Calculated properties

We ran binary-encounter-Bethe (BEB) theory on Hartree-Fock orbitals with an ωB97M-V threshold on gaseous SiF2(NH2)2 (name: diaminodifluorosilane) (remark: this method missed its lab check) and found that its peak total electron-impact ionization cross section is 8.97 Å².
When gaseous In(OiPr) (name: isopropoxoindium) is calculated with binary-encounter-Bethe (BEB) theory on G0W0 levels//ωB97X-D3(BJ) (remark: this method missed its lab check), the peak total electron-impact ionization cross section is 15.4 Å².
When gaseous AsMe2(iPr) (name: isopropyldimethylarsine) is calculated with binary-encounter-Bethe (BEB) theory on G0W0 levels//ωB97X-D3(BJ) (remark: this method missed its lab check), the peak total electron-impact ionization cross section is 20.0 Å².
When gaseous S(NEtMe)2 (name: bis(ethylmethylamido)sulfur) is calculated with binary-encounter-Bethe (BEB) theory on G0W0 levels//ωB97X-D3(BJ) (remark: this method missed its lab check), the peak total electron-impact ionization cross section is 26.9 Å².
We ran binary-encounter-Bethe (BEB) theory on G0W0 levels//ωB97X-D3(BJ) on gaseous Ta(O)Me3 (name: trimethyloxotantalum) (remark: not checked against measurements) and found that its peak total electron-impact ionization cross section is 16.4 Å² and its electron energy at the peak of the ionization cross section is 74 eV.
We ran binary-encounter-Bethe (BEB) theory on G0W0 levels//ωB97X-D3(BJ) on gaseous MnCp(CO)(SMe2) (name: carbonyl(cyclopentadienyl)(dimethyl sulfide)manganese) (remark: not checked against measurements) and found that its peak total electron-impact ionization cross section is 30.7 Å² and its electron energy at the peak of the ionization cross section is 76 eV.
When gaseous Sb(SiH3)3 (name: tris(silyl)antimony) is calculated with binary-encounter-Bethe (BEB) theory on G0W0 levels//ωB97X-D3(BJ) (remark: this method missed its lab check), the peak total electron-impact ionization cross section is 19.7 Å².
We ran binary-encounter-Bethe (BEB) theory on G0W0 levels//ωB97X-D3(BJ) on gaseous GeCl3(OiPr) (name: trichloro(isopropoxy)germane) (remark: this method missed its lab check) and found that its peak total electron-impact ionization cross section is 22.8 Å².
When gaseous AlF3(NHMe2) (name: (dimethylamine)trifluoroaluminium) is calculated with binary-encounter-Bethe (BEB) theory on Hartree-Fock orbitals with an ωB97M-V threshold (remark: this method missed its lab check), the peak total electron-impact ionization cross section is 11.7 Å².
We ran binary-encounter-Bethe (BEB) theory on G0W0 levels//ωB97X-D3(BJ) on gaseous SbF5 (name: antimony pentafluoride) (remark: this method missed its lab check) and found that its peak total electron-impact ionization cross section is 8.70 Å².
We ran binary-encounter-Bethe (BEB) theory on G0W0 levels//ωB97X-D3(BJ) on gaseous acnac (name: the neutral radical of the 4-methylamino-3-penten-2-onato ligand) (remark: this method missed its lab check) and found that its peak total electron-impact ionization cross section is 19.0 Å².
When gaseous Ga(SiH3)3 (name: tris(silyl)gallium) is calculated with binary-encounter-Bethe (BEB) theory on G0W0 levels//ωB97X-D3(BJ) (remark: this method missed its lab check), the peak total electron-impact ionization cross section is 18.0 Å².